Relaxed structures from a DFT study of interstitial Ge at the Lomer edge dislocation in Si (Fd-3m)

They can include metastable forms and reference structures, such as a clean host or a free molecule. Learned potentials proposed many of the starting structures, and made any amorphous part.

The defect in the dipole's cell (GeSi560), relaxed in r2SCAN:
561
Lattice="19.118 -19.3038 -1.9265 19.1181 19.3038 1.9234 0 0 15.3992" pbc="T T T"
Si 19.213 -17.241 0.006
Si 21.226 -15.862 0.001
Si 17.412 -15.823 0.016
Si 15.888 -11.68 0.008
Si 19.637 -11.721 0.012
Si 23.465 -11.732 0.002
Si 12.118 -11.566 0.007
Si 25.44 -10.371 0
Si 14.04 -10.299 0.005
Si 17.777 -10.319 0.005
Si 21.554 -10.335 0.005
Si 8.273 -6.476 0.002
Si 12.11 -6.474 0.002
Si 15.818 -6.311 0.001
Si 19.519 -6.192 -0.002
Si 23.387 -6.161 -0.007
Si 27.348 -6.024 -0.015
Si 31.281 -6.022 -0.01
Si 10.191 -5.239 0.001
Si 6.492 -5.025 0.002
Si 13.891 -5.024 0.001
Si 17.567 -4.814 -0.002
Si 21.382 -4.803 -0.005
Si 25.279 -4.734 -0.013
Si 33.347 -4.726 -0.002
Si 29.326 -4.569 -0.02
Si 9.004 -1.244 0.001
Si 11.383 -1.244 0.001
Si 5.422 -0.763 0.003
Si 14.967 -0.761 -0.001
Si 1.559 -0.702 0.006
Si 18.834 -0.705 -0.002
Si 22.706 -0.662 -0.005
Si 35.93 -0.654 0.008
Si 26.642 -0.533 -0.009
Si 32.02 -0.508 0.025
Si 18.862 -18.586 1.93
Si 17.596 -14.466 1.932
Si 21.399 -14.494 1.925
Si 19.542 -13.095 1.927
Si 23.395 -13.138 1.92
Si 15.824 -12.995 1.931
Si 10.19 -9.017 1.928
Si 14.043 -9.012 1.927
Si 17.776 -8.982 1.926
Si 21.549 -8.944 1.924
Si 25.444 -8.928 1.917
Si 29.311 -8.911 1.915
Si 8.26 -7.751 1.927
Si 12.12 -7.749 1.927
Si 15.885 -7.624 1.926
Si 19.619 -7.559 1.923
Si 23.465 -7.56 1.918
Si 27.369 -7.471 1.911
Si 10.191 -3.993 1.926
Si 6.585 -3.724 1.927
Si 13.8 -3.722 1.925
Si 17.378 -3.457 1.923
Si 21.202 -3.433 1.919
Si 25.151 -3.338 1.913
Si 33.475 -3.333 1.927
Si 29.316 -3.1 1.9
Si 8.504 -2.477 1.925
Si 11.879 -2.477 1.926
Si 4.993 -2.096 1.927
Si 15.392 -2.095 1.923
Si 19.186 -2.05 1.921
Si 23.043 -2.017 1.917
Si 35.583 -2.011 1.929
Si 27.048 -1.893 1.907
Si 31.586 -1.882 1.933
Si 7.946 1.9 1.925
Si 12.444 1.901 1.923
Si 3.95 2.027 1.928
Si 16.441 2.028 1.922
Si 20.297 2.06 1.921
Si 24.093 2.103 1.921
Si 27.627 2.467 1.922
Si 31.007 2.475 1.928
Si 10.195 3.119 1.923
Si 6.053 3.349 1.924
Si 14.337 3.35 1.922
Si 18.281 3.444 1.922
Si 22.108 3.464 1.923
Si 25.704 3.712 1.923
Si 32.928 3.723 1.932
Si 29.314 3.984 1.927
Si 8.258 7.494 1.921
Si 12.128 7.497 1.92
Si 16.031 7.582 1.92
Si 19.876 7.566 1.924
Si 23.616 7.612 1.925
Si 27.38 7.733 1.925
Si 10.193 8.942 1.917
Si 14.052 8.952 1.918
Si 17.954 8.961 1.926
Si 21.727 8.978 1.926
Si 25.458 9 1.925
Si 29.307 9.005 1.927
Si 23.684 12.99 1.926
Si 16.118 13.146 1.926
Si 19.983 13.109 1.927
Si 18.124 14.503 1.928
Si 21.936 14.488 1.927
Si 34.547 2.122 1.953
Si 19.631 -11.73 3.848
Si 23.462 -11.736 3.839
Si 25.437 -10.377 3.831
Si 17.778 -10.319 3.849
Si 21.549 -10.341 3.842
Si 15.817 -6.311 3.85
Si 19.518 -6.192 3.847
Si 23.384 -6.162 3.841
Si 27.34 -6.027 3.836
Si 31.274 -6.019 3.84
Si 13.89 -5.024 3.85
Si 17.566 -4.814 3.847
Si 21.38 -4.804 3.844
Si 25.274 -4.736 3.837
Si 29.309 -4.556 3.829
Si 9.002 -1.244 3.85
Si 11.382 -1.244 3.85
Si 14.966 -0.761 3.847
Si 18.834 -0.705 3.845
Si 22.706 -0.664 3.841
Si 26.653 -0.546 3.835
Si 7.551 0.549 3.849
Si 12.834 0.55 3.848
Si 16.772 0.674 3.846
Si 20.643 0.715 3.844
Si 24.517 0.766 3.842
Si 28.123 1.234 3.85
Si 10.195 4.581 3.846
Si 6.175 4.747 3.848
Si 14.212 4.749 3.846
Si 18.102 4.816 3.846
Si 21.919 4.82 3.846
Si 8.235 6.044 3.845
Si 12.154 6.047 3.845
Si 16.102 6.179 3.846
Si 19.969 6.2 3.848
Si 21.726 10.316 3.85
Si 25.457 10.286 3.849
Si 14.059 10.381 3.847
Si 12.135 11.833 3.842
Si 19.216 -17.241 3.852
Si 21.228 -15.862 3.85
Si 17.419 -15.817 3.852
Si 15.89 -11.68 3.853
Si 12.122 -11.561 3.854
Si 14.044 -10.296 3.851
Si 8.271 -6.476 3.852
Si 12.109 -6.474 3.851
Si 10.19 -5.239 3.851
Si 6.49 -5.025 3.851
Si 33.342 -4.729 3.853
Si 5.418 -0.763 3.852
Si 1.552 -0.704 3.854
Si 35.918 -0.659 3.855
Si 31.975 -0.54 3.873
Si 3.614 0.673 3.852
Si 34.115 0.778 3.869
Si 30.508 1.24 3.854
Si 25.611 5.007 3.853
Si 33.014 5.02 3.859
Si 29.308 5.222 3.858
Si 23.683 6.299 3.851
Si 27.39 6.46 3.852
Si 31.227 6.463 3.856
Si 17.956 10.354 3.85
Si 16.041 11.744 3.851
Si 19.884 11.742 3.851
Si 23.616 11.676 3.85
Si 22.125 15.845 3.852
Si 18.302 15.873 3.854
Si 20.32 17.256 3.853
Si 25.421 -8.953 5.75
Si 27.335 -7.512 5.737
Si 18.88 -18.581 5.779
Si 17.603 -14.461 5.775
Si 21.405 -14.489 5.773
Si 19.548 -13.09 5.773
Si 23.4 -13.132 5.769
Si 15.83 -12.991 5.778
Si 10.19 -9.017 5.777
Si 14.041 -9.013 5.776
Si 17.771 -8.986 5.773
Si 21.535 -8.956 5.765
Si 29.302 -8.916 5.765
Si 8.26 -7.751 5.776
Si 12.119 -7.75 5.775
Si 15.882 -7.625 5.774
Si 19.611 -7.563 5.769
Si 23.447 -7.576 5.757
Si 10.19 -3.993 5.775
Si 6.584 -3.724 5.776
Si 13.797 -3.723 5.774
Si 17.372 -3.458 5.772
Si 21.192 -3.434 5.768
Si 25.132 -3.341 5.761
Si 33.477 -3.331 5.78
Si 29.296 -3.1 5.759
Si 8.503 -2.477 5.775
Si 11.878 -2.477 5.775
Si 4.993 -2.096 5.777
Si 15.388 -2.094 5.772
Si 19.178 -2.049 5.77
Si 23.029 -2.016 5.766
Si 35.586 -2.01 5.781
Si 27.028 -1.897 5.76
Si 31.587 -1.883 5.815
Si 7.946 1.901 5.773
Si 12.442 1.901 5.772
Si 3.952 2.028 5.775
Si 16.437 2.028 5.77
Si 20.291 2.061 5.767
Si 24.085 2.101 5.764
Si 34.562 2.131 5.776
Si 27.626 2.445 5.791
Si 31.004 2.464 5.786
Si 10.194 3.119 5.771
Si 6.053 3.349 5.773
Si 14.335 3.351 5.771
Si 18.277 3.444 5.77
Si 22.103 3.465 5.769
Si 25.706 3.702 5.779
Si 32.926 3.717 5.783
Si 29.309 3.972 5.784
Si 8.257 7.492 5.768
Si 12.129 7.495 5.77
Si 16.033 7.579 5.773
Si 19.875 7.567 5.773
Si 23.614 7.616 5.774
Si 27.379 7.738 5.775
Si 10.192 8.94 5.766
Si 14.056 8.946 5.772
Si 17.953 8.963 5.775
Si 21.725 8.98 5.774
Si 25.457 9.003 5.775
Si 29.309 9.006 5.776
Si 23.682 12.99 5.775
Si 16.115 13.145 5.777
Si 19.981 13.11 5.777
Si 18.12 14.503 5.779
Si 21.933 14.488 5.776
Si 27.281 -6.083 7.646
Si 29.224 -4.65 7.603
Si 19.228 -17.235 7.703
Si 21.238 -15.856 7.7
Si 17.439 -15.802 7.702
Si 15.892 -11.679 7.703
Si 19.633 -11.729 7.7
Si 23.465 -11.732 7.694
Si 12.124 -11.562 7.703
Si 25.439 -10.371 7.687
Si 14.045 -10.296 7.702
Si 17.779 -10.318 7.7
Si 21.55 -10.338 7.695
Si 8.271 -6.477 7.701
Si 12.106 -6.476 7.7
Si 15.81 -6.314 7.699
Si 19.502 -6.198 7.693
Si 23.353 -6.181 7.68
Si 31.262 -6.019 7.701
Si 10.188 -5.239 7.7
Si 6.491 -5.025 7.701
Si 13.886 -5.025 7.699
Si 17.554 -4.814 7.697
Si 21.357 -4.807 7.691
Si 25.225 -4.753 7.676
Si 33.344 -4.72 7.707
Si 9.002 -1.245 7.699
Si 11.381 -1.244 7.699
Si 5.425 -0.762 7.7
Si 14.959 -0.76 7.696
Si 1.568 -0.701 7.702
Si 18.82 -0.704 7.693
Si 22.678 -0.662 7.687
Si 35.945 -0.653 7.702
Si 26.599 -0.553 7.681
Si 32.071 -0.479 7.706
Si 7.555 0.551 7.699
Si 12.831 0.551 7.697
Si 3.624 0.676 7.701
Si 16.764 0.675 7.695
Si 20.628 0.718 7.692
Si 24.49 0.77 7.687
Si 34.169 0.819 7.701
Si 28.124 1.196 7.719
Si 30.518 1.231 7.718
Si 10.194 4.581 7.696
Si 6.176 4.748 7.697
Si 14.213 4.748 7.696
Si 18.104 4.813 7.696
Si 21.92 4.82 7.695
Si 25.611 5.011 7.7
Si 33.021 5.023 7.704
Si 29.314 5.23 7.701
Si 8.234 6.044 7.694
Si 12.153 6.046 7.695
Si 16.105 6.174 7.696
Si 19.97 6.2 7.697
Si 23.682 6.302 7.699
Si 27.392 6.463 7.7
Si 31.234 6.468 7.701
Si 21.725 10.317 7.699
Si 25.456 10.288 7.699
Si 14.053 10.384 7.697
Si 17.955 10.353 7.7
Si 16.039 11.743 7.702
Si 19.883 11.742 7.701
Si 23.615 11.677 7.699
Si 12.124 11.839 7.695
Si 22.126 15.845 7.701
Si 18.305 15.874 7.705
Si 20.322 17.257 7.703
Si 28.714 -3.346 9.499
Si 18.906 -18.575 9.633
Si 17.606 -14.457 9.635
Si 21.407 -14.488 9.626
Si 19.55 -13.088 9.628
Si 23.401 -13.13 9.622
Si 15.832 -12.988 9.631
Si 10.19 -9.017 9.627
Si 14.042 -9.013 9.627
Si 17.773 -8.984 9.626
Si 21.539 -8.952 9.621
Si 25.428 -8.94 9.613
Si 29.3 -8.919 9.614
Si 8.26 -7.751 9.626
Si 12.119 -7.75 9.626
Si 15.883 -7.624 9.625
Si 19.612 -7.56 9.622
Si 23.45 -7.567 9.617
Si 27.348 -7.492 9.602
Si 10.189 -3.995 9.625
Si 6.593 -3.726 9.626
Si 13.787 -3.726 9.624
Si 17.34 -3.462 9.622
Si 21.11 -3.446 9.619
Si 24.919 -3.382 9.605
Si 33.648 -3.353 9.642
Si 8.508 -2.477 9.625
Si 11.873 -2.478 9.625
Si 5.01 -2.094 9.627
Si 15.369 -2.094 9.623
Si 19.132 -2.05 9.621
Si 22.913 -2.021 9.616
Si 26.737 -1.959 9.592
Si 35.682 -2.005 9.637
Si 7.949 1.901 9.623
Si 12.442 1.901 9.623
Si 3.959 2.03 9.626
Si 16.438 2.028 9.621
Si 20.294 2.061 9.62
Si 24.087 2.105 9.615
Si 34.589 2.156 9.632
Si 27.637 2.463 9.623
Si 31.018 2.48 9.629
Si 10.195 3.12 9.622
Si 6.057 3.351 9.623
Si 14.335 3.35 9.622
Si 18.279 3.443 9.622
Si 22.105 3.466 9.619
Si 25.707 3.706 9.623
Si 32.941 3.727 9.632
Si 29.321 3.986 9.627
Si 8.255 7.49 9.618
Si 12.127 7.494 9.619
Si 16.034 7.577 9.62
Si 19.876 7.566 9.623
Si 23.614 7.616 9.624
Si 27.38 7.739 9.624
Si 10.188 8.936 9.616
Si 14.056 8.943 9.618
Si 17.954 8.962 9.624
Si 21.725 8.981 9.624
Si 25.457 9.004 9.624
Si 29.31 9.006 9.625
Si 23.683 12.99 9.624
Si 16.114 13.147 9.628
Si 19.983 13.109 9.626
Si 18.126 14.507 9.631
Si 21.936 14.489 9.627
Si 32.059 -1.672 9.737
Si 29.93 -1.857 10.712
Si 23.466 -11.73 11.547
Si 25.441 -10.367 11.544
Si 21.551 -10.337 11.549
Si 31.254 -6.016 11.504
Si 17.554 -4.815 11.548
Si 21.356 -4.806 11.547
Si 25.219 -4.742 11.542
Si 29.205 -4.65 11.493
Si 14.96 -0.76 11.549
Si 18.822 -0.703 11.548
Si 22.683 -0.66 11.546
Si 26.611 -0.547 11.515
Si 12.832 0.551 11.549
Si 16.765 0.675 11.548
Si 20.631 0.718 11.547
Si 24.496 0.773 11.538
Si 28.136 1.201 11.528
Si 30.546 1.212 11.535
Si 10.195 4.581 11.547
Si 6.177 4.749 11.548
Si 14.213 4.749 11.547
Si 18.104 4.814 11.547
Si 21.921 4.819 11.546
Si 25.612 5.011 11.547
Si 29.315 5.233 11.55
Si 8.234 6.045 11.546
Si 12.153 6.046 11.546
Si 16.104 6.176 11.547
Si 19.971 6.199 11.548
Si 23.683 6.302 11.548
Si 27.392 6.464 11.549
Si 21.725 10.317 11.549
Si 25.456 10.288 11.55
Si 14.058 10.377 11.541
Si 17.956 10.352 11.549
Si 23.615 11.678 11.55
Si 12.127 11.82 11.533
Si 19.232 -17.232 11.561
Si 21.241 -15.855 11.554
Si 17.464 -15.773 11.589
Si 15.893 -11.678 11.556
Si 19.633 -11.727 11.555
Si 12.124 -11.561 11.554
Si 14.046 -10.296 11.553
Si 17.78 -10.317 11.553
Si 8.271 -6.478 11.552
Si 12.106 -6.476 11.552
Si 15.81 -6.315 11.552
Si 19.502 -6.198 11.551
Si 23.352 -6.178 11.551
Si 27.266 -6.079 11.552
Si 10.189 -5.24 11.551
Si 6.492 -5.026 11.552
Si 13.886 -5.025 11.551
Si 33.354 -4.732 11.553
Si 9.006 -1.245 11.55
Si 11.384 -1.245 11.551
Si 5.434 -0.761 11.553
Si 1.586 -0.698 11.558
Si 35.984 -0.64 11.565
Si 32.274 -0.35 11.638
Si 7.56 0.552 11.55
Si 3.636 0.679 11.554
Si 34.296 0.926 11.633
Si 33.024 5.026 11.557
Si 31.235 6.468 11.553
Si 16.04 11.742 11.55
Si 19.883 11.742 11.551
Si 22.153 15.843 11.552
Si 18.372 15.873 11.558
Si 20.364 17.262 11.555
Ge 29.334 -3.016 13.386
Si 26.996 -1.859 13.449
Si 18.872 -18.582 13.48
Si 21.407 -14.486 13.479
Si 17.616 -14.443 13.51
Si 19.557 -13.078 13.491
Si 23.403 -13.129 13.474
Si 15.829 -12.99 13.482
Si 10.19 -9.019 13.478
Si 14.041 -9.014 13.479
Si 17.771 -8.985 13.479
Si 21.537 -8.954 13.477
Si 25.425 -8.945 13.477
Si 29.304 -8.912 13.462
Si 8.26 -7.752 13.477
Si 12.118 -7.75 13.477
Si 15.882 -7.626 13.478
Si 19.612 -7.562 13.476
Si 23.449 -7.572 13.476
Si 27.343 -7.5 13.479
Si 10.193 -3.993 13.475
Si 6.588 -3.725 13.477
Si 13.799 -3.723 13.475
Si 17.372 -3.458 13.473
Si 21.19 -3.433 13.47
Si 25.129 -3.336 13.463
Si 33.514 -3.326 13.474
Si 8.507 -2.477 13.475
Si 11.88 -2.478 13.476
Si 5 -2.095 13.477
Si 15.389 -2.094 13.473
Si 19.178 -2.048 13.472
Si 23.027 -2.014 13.468
Si 35.614 -2.002 13.477
Si 31.697 -1.809 13.467
Si 7.95 1.902 13.475
Si 12.443 1.901 13.474
Si 3.961 2.031 13.48
Si 16.439 2.029 13.473
Si 20.294 2.061 13.472
Si 24.089 2.101 13.467
Si 27.634 2.449 13.459
Si 31.018 2.468 13.468
Si 10.196 3.12 13.473
Si 6.059 3.352 13.475
Si 14.336 3.351 13.473
Si 18.28 3.444 13.473
Si 22.106 3.465 13.471
Si 25.709 3.703 13.467
Si 32.939 3.725 13.483
Si 29.319 3.973 13.465
Si 8.255 7.492 13.47
Si 12.127 7.495 13.47
Si 16.033 7.579 13.472
Si 19.876 7.566 13.473
Si 23.614 7.616 13.473
Si 27.38 7.739 13.474
Si 10.189 8.937 13.468
Si 14.054 8.946 13.469
Si 17.954 8.962 13.474
Si 21.725 8.981 13.474
Si 25.457 9.004 13.475
Si 29.309 9.007 13.475
Si 23.685 12.989 13.476
Si 16.12 13.138 13.481
Si 19.985 13.107 13.479
Si 18.129 14.504 13.479
Si 21.938 14.489 13.477
Si 34.626 2.196 13.557
Si 7.554 0.55 15.4
Si 12.835 0.55 15.398
Si 3.62 0.675 15.403
Si 16.773 0.674 15.397
Si 20.643 0.716 15.396
Si 24.512 0.773 15.395
Si 34.147 0.805 15.429
Si 28.13 1.232 15.395
Si 30.517 1.243 15.399
Si 10.195 4.582 15.397
Si 6.178 4.749 15.4
Si 14.213 4.749 15.397
Si 18.104 4.815 15.397
Si 21.921 4.819 15.397
Si 25.611 5.009 15.393
Si 33.017 5.027 15.407
Si 29.313 5.221 15.394
Si 8.235 6.046 15.397
Si 12.154 6.048 15.396
Si 16.104 6.177 15.397
Si 19.971 6.2 15.398
Si 23.683 6.301 15.396
Si 27.393 6.459 15.396
Si 31.229 6.467 15.402
Si 21.727 10.315 15.401
Si 25.457 10.286 15.401
Si 14.05 10.39 15.389
Si 17.958 10.35 15.401
Si 16.042 11.739 15.403
Si 19.885 11.74 15.402
Si 23.616 11.676 15.401
Si 12.119 11.849 15.379
Si 22.135 15.845 15.402
Si 18.322 15.875 15.404
Si 20.335 17.26 15.403
